DFT results

According to PBE, a neutral carbon-on-sulfur antisite in CoC2N2S2 (C2/m) (28-atom supercell) has a total magnetization of the cell of 4 μ_B and a maximum site-projected spin moment of 1.449 μ_B.
At the PBE+D3(BJ) level, N substituting for O in Ge2CO2 (I-4m2) (under -0.5% of biaxial strain in the (001) plane (on the ordered crystal's own axes), 1 in 10) shows a lattice parameter a of 3.115 Å, a c of 12.57 Å, a ⟨d⟩ from the doped site to its 2 NNs of 1.895 Å and an atomic volume change ΔΩ/Ω0 of -0.319 %.
According to PBEsol, a (0001)-oriented slab of Ag (~7 Å thick, outermost Ag replaced by Au) has a work function Φ of 5.03 eV.
According to PBE, zinc on the aluminum site in AlInCu2O4 (P-1) (sublattice concentration 1/4) has an energy of substitution of 3.98 eV.
At the MACE-MPA-0 (machine-learned potential) level, NbZrPbBaO6 (I4/mmm) shows a highest Γ-point phonon frequency of the simulation cell of 639.8 cm^-1.
At the PBEsol level, SrCaN (P2/m) shows a DOS within ~0.2 eV of EF of 0.316 states/eV per atom.
At the PBEsol level, a neutral tantalum-on-copper antisite in TaCu2LaBa2O8 (P4/mmm) (28-atom supercell) shows a DOS within ~0.4 eV of EF of 0.117 states/eV per atom.
At the PBE level, a neutral gallium-on-phosphorus antisite (site 3 of 5) in Ga6P5As (P3m1) (36-atom supercell) (remark: doubtful: the moment doesn't fit the electron count, so bands are partly filled on this k-mesh) shows a total magnetization of the cell of 0.875 μ_B and a maximum site-projected spin moment of 0.304 μ_B.
At the HSE06 level, a sheet of Ge2Sc2Se5 (P-3m1) (2 layers) shows an E_vac − E_VBM of 6.00 eV.
According to PBE+D3(BJ), a nanosheet of SnTaS4 (P2/m) (2L) has a DOS within ~0.2 eV of EF of 0.403 states/eV per atom.
According to PET-OMAD-S (machine-learned potential), AlInS3 (Cc) has a VRH shear modulus G of 17.06 GPa, a polycrystalline Young's modulus (Hill) of 42.01 GPa, a highest Γ-point phonon frequency of the simulation cell of 491.0 cm^-1, a Poisson's ratio νH in the Hill approximation of 0.231, an isotropic aggregate VP of 3.830 km s⁻¹ and an aggregate shear-wave velocity VS of 2.264 km s⁻¹.
According to LDA, a neutral sulfur monovacancy (site 2 of 3) in Cd8S7Se (Cmmm) (32-atom supercell) has a calculated E_LUMO − E_HOMO of 0.000 eV.
According to MACE-MPA-0 (machine-learned potential), Ta2Ga3Ag3 (P-4m2) has a formation energy of 0.26 eV per atom.
At the PBE level, alpha-quartz GeO2 shows a calculated bandgap of 3.46 eV. Measurements on GeO2 (P3221) find a band gap of 6.6 eV (hexagonal, quartz type).
At the r2SCAN level, the (010) surface of GaAl3S6 (Cm) (5.4 Å film) shows an electron affinity of 3.99 eV.
According to PBEsol, Ca2BrCl3 (Pm) has a mean Br–neighbor distance (3 nearest neighbors) of 2.865 Å and a mean Cl–neighbor distance (3 nearest neighbors) of 2.727 Å.